Calculated properties

gas-phase dissociation Si(NEt2)(OMe)2⁺ → Si(OMe)2⁺ + NEt2 by ωB97M-V//ωB97X-D3(BJ) (remark: not checked against measurements) -> dissociation energy (T = 0 K) 4.94 eV
gas-phase dissociation TaF4(NHMe)⁻ → TaF3(NHMe)⁻ + F by ωB97M-V//ωB97X-D3(BJ) (remark: not checked against measurements) -> dissociation energy (T = 0 K) 5.58 eV
gas-phase dissociation i-C3F7CN⁺ (much stretched) → (CF3)2CCN + F⁺, parent molecule: heptafluoroisobutyronitrile by ωB97M-V//ωB97X-D3(BJ) (remark: not checked against measurements; DFT may falsely share the charge between the ion's pieces) -> dissociation energy (T = 0 K) 9.25 eV
gas-phase dissociation InH2(hmds)⁻ → InH(hmds)⁻ + H, hmds: bis(trimethylsilyl)amido by ωB97M-V//ωB97X-D3(BJ) (remark: not checked against measurements) -> dissociation energy (T = 0 K) 1.85 eV
gas-phase dissociation Si(OH)(OtBu)⁺ → Si(OtBu)⁺ + OH by ωB97M-V//ωB97X-D3(BJ) (remark: not checked against measurements) -> dissociation energy (T = 0 K) 2.59 eV
the gas-phase dissociation AlH3(C2H4)⁺ (rearranged) → AlH3⁺ + C2H4 by ωB97M-V//ωB97X-D3(BJ) (remark: not checked against measurements) -> dissociation energy (T = 0 K) 3.16 eV
gas-phase dissociation AlH2(NHMe)⁺ → AlH2 + NHMe⁺ (rearranged) by ωB97M-V//ωB97X-D3(BJ) (remark: not checked against measurements) -> dissociation energy (T = 0 K) 1.69 eV
the gas-phase dissociation Te(CF3)⁻ → Te⁻ + CF3 by ωB97M-V//ωB97X-D3(BJ) (remark: not checked against measurements) -> dissociation energy (T = 0 K) 2.91 eV
gas-phase fragmentation of precursor ion Mo(CO)5(PH3)⁺ to product ion Mo(CO)5⁺ and neutral PH3 by ωB97M-V//ωB97X-D3(BJ) (remark: not checked against measurements; far from the other functionals) -> dissociation energy (T = 0 K) 1.75 eV
gas-phase fragmentation of precursor ion CoCl2(OH2)⁺ to product ion CoCl2⁺ and neutral H2O by ωB97M-V//ωB97X-D3(BJ) (remark: not checked against measurements) -> dissociation energy (T = 0 K) 1.91 eV
gas-phase dissociation TiF4(SMe2)⁺ (in loosely held pieces) → TiF4 + Me2S⁺ by ωB97M-V//ωB97X-D3(BJ) (remark: not checked against measurements) -> dissociation energy (T = 0 K) 0.23 eV
gas-phase dissociation ReO2(NMe2)⁻ → ReO(NMe2) + O⁻ by ωB97M-V//ωB97X-D3(BJ) (remark: not checked against measurements) -> dissociation energy (T = 0 K) 7.05 eV
gas-phase dissociation Ir(NMe2)⁺ → Ir⁺ + NMe2 by ωB97M-V//ωB97X-D3(BJ) (remark: not checked against measurements; a ground state's spin is unsure) -> dissociation energy (T = 0 K) 4.32 eV
SeI2⁺ + I dissociation pathway of isolated SeI3⁺ by ωB97M-V//ωB97X-D3(BJ) (remark: not checked against measurements) -> dissociation energy (T = 0 K) 1.20 eV
gas-phase dissociation SnH3(NMe2)⁻ → SnH3⁻ + NMe2 by ωB97M-V//ωB97X-D3(BJ) (remark: not checked against measurements; the ion is at best metastable) -> dissociation energy (T = 0 K) 0.45 eV
the gas-phase dissociation ZnMe(SiMe3)⁻ → ZnMe + SiMe3⁻ by ωB97M-V//ωB97X-D3(BJ) (remark: not checked against measurements; the ion is at best metastable) -> dissociation energy (T = 0 K) 1.74 eV
the gas-phase dissociation InH(OMe)2⁻ → In(OMe)2⁻ + H by ωB97M-V//ωB97X-D3(BJ) (remark: not checked against measurements) -> dissociation energy (T = 0 K) 1.34 eV
gas-phase dissociation CF3SF5⁺ (in loosely held pieces) → SF5CF2⁺ + F, parent molecule: trifluoromethylsulfur pentafluoride by ωB97M-V//ωB97X-D3(BJ) (remark: not checked against measurements) -> dissociation energy (T = 0 K) 3.96 eV
the gas-phase dissociation SOF3⁻ → SF3⁻ + O by ωB97M-V//ωB97X-D3(BJ) (remark: not checked against measurements) -> dissociation energy (T = 0 K) 5.36 eV
the gas-phase dissociation SnCl2(NH2)⁻ → SnCl(NH2) + Cl⁻ by ωB97M-V//ωB97X-D3(BJ) (remark: not checked against measurements) -> dissociation energy (T = 0 K) 1.76 eV
breakup of the free negative ion MoOCl⁻ into MoO⁻ and Cl fragments by ωB97M-V//ωB97X-D3(BJ) (remark: not checked against measurements; a ground state's spin is unsure) -> dissociation energy (T = 0 K) 5.08 eV
the gas-phase dissociation GaMe2(CF3)⁺ → GaMe2 + CF3⁺ by ωB97M-V//ωB97X-D3(BJ) (remark: not checked against measurements) -> dissociation energy (T = 0 K) 3.24 eV
IrOF4⁺ → O⁺ + IrF4 in the gas phase by ωB97M-V//ωB97X-D3(BJ) (remark: not checked against measurements) -> dissociation energy (T = 0 K) 4.64 eV
the gas-phase dissociation SiH(OH)2⁺ → Si(OH)2 + H⁺ by ωB97M-V//ωB97X-D3(BJ) (remark: not checked against measurements) -> dissociation energy (T = 0 K) 8.29 eV
formation of the SiH3O⁻ fragment ion from gas-phase SnCl3(OSiH3)⁻ by neutral loss of SnCl3 by ωB97M-V//ωB97X-D3(BJ) (remark: not checked against measurements) -> dissociation energy (T = 0 K) 3.02 eV
H⁺ loss from the rearranged gas-phase CoHCl⁺ ion to give CoCl by ωB97M-V//ωB97X-D3(BJ) (remark: not checked against measurements; unsure, as CCSD(T) disagrees) -> dissociation energy (T = 0 K) 7.58 eV
gas-phase elimination of an atomic fluorine anion from SiHF2I⁻ to leave SiHFI by ωB97M-V//ωB97X-D3(BJ) (remark: not checked against measurements) -> dissociation energy (T = 0 K) 3.81 eV
gas-phase dissociation TaF5(NCMe)⁺ (rearranged) → TaF5⁺ + MeCN, NCMe: acetonitrile by ωB97M-V//ωB97X-D3(BJ) (remark: not checked against measurements) -> dissociation energy (T = 0 K) 2.48 eV
gas-phase dissociation Ir(acac)(CO)⁻ → Ir(CO)⁻ + acac, acac: acetylacetonato by ωB97M-V//ωB97X-D3(BJ) (remark: not checked against measurements) -> dissociation energy (T = 0 K) 4.19 eV
breakup of the free negative ion H3PO4⁻ into HOPO2OH⁻ and H fragments, parent molecule: phosphoric acid by ωB97M-V//ωB97X-D3(BJ) (remark: not checked against measurements; the ion is at best metastable) -> dissociation energy (T = 0 K) 0.48 eV
gas-phase dissociation SiMeBr⁻ → SiMe⁻ + Br by ωB97M-V//ωB97X-D3(BJ) (remark: not checked against measurements) -> dissociation energy (T = 0 K) 4.04 eV
gas-phase fragmentation [Au(PF3)]⁻ → [PF3]⁻ + Au by ωB97M-V//ωB97X-D3(BJ) (remark: not checked against measurements) -> dissociation energy (T = 0 K) 2.88 eV